First-principles data

According to MS0, orthorhombic Ca3Ag2 (Immm) has an energy of formation of -0.26 eV/atom.

According to MS2, zinc-blende SiGe (F-43m) (ε_[001] = +3.6%, uniaxial) has a calculated smallest direct gap of 2.195 eV.

According to DFT-PBEsol, monoclinic MgCd2STe2 (Cm) has a calculated smallest direct gap of 0.967 eV.

At the SevenNet-0 (machine-learned potential) level, tetragonal InGa2Al2As5 (I-4m2) (ε_[110] = -3%, uniaxial) shows a volume of 24.5 Å³/atom.